Computed values

With r2SCAN, we obtain for Y2RuGa3 (R-3m, No. 166) a volume of 19 Å³/atom.